Calculated properties

| compound | space group | case | method | result |
|---|---|---|---|---|
| Fe3AlSi2 | P4/mmm | Cr substituting for Fe (next to 4 Al, 6 Fe and 4 Si), 1 in 12 | PBEsol | density of states within about 0.4 eV of the Fermi energy 0.571 states/eV per atom; spin polarization ratio near the Fermi energy -8.26 %; net spin magnetisation per cell 2.825 Bohr magnetons; highest spin moment of any atom 1.723 Bohr magnetons |
| Ti2MoRu | P4/mmm | neutral C_i, 32-atom cell | r²SCAN | density of states within about 0.4 eV of the Fermi energy 0.726 states/eV per atom |
| ZrTiPd | P4/mmm | - | r²SCAN | density of states within about 0.4 eV of the Fermi energy 0.716 states/eV per atom |
| CoNiCu2 | P-6m2 | Zn_Cu (next to 6 Cu and 6 Ni), 25% Zn | HSE06 | density of states within about 0.4 eV of the Fermi energy 0.349 states/eV per atom; spin polarization ratio near the Fermi energy -33.09 %; net spin magnetisation per cell 5.02 Bohr magnetons; highest spin moment of any atom 2.120 Bohr magnetons |